Simulation summary

NaFeSe₂O₆ (Pna2₁) by r2SCAN+U -> formation energy from the elements -1.35 eV per atom
Zn₇IrGe₈As₁₂P₄ (P1) by HSEsol -> formation energy from the elements -0.18 eV per atom
Ni₂Ba₂Si (R3̄m) by r²SCAN -> formation energy from the elements -0.34 eV per atom
Al₄Ta₂C₅ (R3̄m) by PBEsol -> formation energy from the elements -0.26 eV per atom
ScSbS₃ (P2₁/m) by HSE06+D3 -> formation energy from the elements -1.21 eV per atom
In2Se3 (P-3m1) by r2SCAN+rVV10 -> formation energy from the elements -0.65 eV per atom [observed: In2Se3 (hexagonal): formation enthalpy -326.4 kJ/mol, or -0.6766 eV/atom (298 K)]
Nb4MoSe10 (R3m) by r²SCAN -> formation energy from the elements -0.94 eV per atom
CoCaGeO₄ (Pnma) by r2SCAN+U -> formation energy from the elements -2.24 eV per atom